A surface Si atom (bonded to 4 Ni and Si, and to N of the adsorbate; level with the adsorbate-free surface's top heavy atom; one of 2 alike) beside intact adsorbed benzotriazole on clean NiSi(010) slab (Miller indices referred to the Pnma cell with b shortest) (surface coverage 0.89 nm⁻²) was studied in r²SCAN+rVV10 (remark: the thin slab distorts; the surface is metastable, as it has a lower form), where its shortest Si–Ni bond equals 2.25 Å, its longest Si-Ni bond distance equals 2.44 Å, its interatomic distance between bonded Si atoms equals 2.55 Å and its Si–N(ads) bond length equals 1.80 Å.